Calculated properties

Within r2SCAN, Lu substituting for Ca in scheelite-type CaMoO4 (I41/a) (1 in 8) is found to have a total spin magnetic moment of the cell of 1 μ_B and a largest atomic spin magnetic moment of 0.228 μ_B.